First-principles data

rSCAN predicts that SnGe2Sb2S6 (R3m) has an average DOS within approximately ±0.4 eV of the Fermi level of 0.147 states/eV per atom.
LDA predicts that Fe2PtNi9 (P4/mmm) has an average DOS within approximately ±0.4 eV of the Fermi level of 1.147 states/eV per atom, a spin polarization near EF of -40.92 % and a largest local magnetic moment (spin contribution) of 2.664 μB.